First-principles data

[HSE06] ordered Hf0.5Zr0.5O2 (Pc), pair made of Al incorporated on the Zr sublattice and W incorporated on the Hf sublattice, polar orthorhombic phase, Hf and Zr in alternate (001) planes, charge -3, spin 1, about C1 symmetry, nucleus: W with 6 O at 2.09 to 2.26 Å and 1 Zr at 2.77 Å, part of the defect and with the most spin (remark: transition-metal guests' couplings missed their lab check; much of the isotropic part may be the PAW potential's error; the PAW potential made test molecules' isotropic parts too large; the orbital term is left out, and may be large; the isotropic part lacks core polarization; in a test radical the isotropic part was over 25% off the all-electron value): ¹⁸³W A-tensor principal component with the smallest absolute value = -161 MHz, principal ¹⁸³W hyperfine coupling constant (second largest in magnitude) = -176 MHz, ¹⁸³W hyperfine coupling Azz (principal component with the largest absolute value) = -185 MHz
[HSE06] cubic diamond (C), W on a lattice site, charge 0, spin 1, about Td symmetry, nucleus: W with 12 C at 1.86 to 2.59 Å, part of the defect and with the most spin (remark: transition-metal guests' couplings missed their lab check; much of the isotropic part may be the PAW potential's error; the PAW potential made test molecules' isotropic parts too large; the orbital term is left out, and may be large; the isotropic part lacks core polarization; in a test radical the isotropic part was over 25% off the all-electron value): ¹⁸³W A-tensor principal component with the smallest absolute value = -80.5 MHz, principal ¹⁸³W hyperfine coupling constant (second largest in magnitude) = -80.5 MHz, ¹⁸³W hyperfine coupling Azz (principal component with the largest absolute value) = -80.5 MHz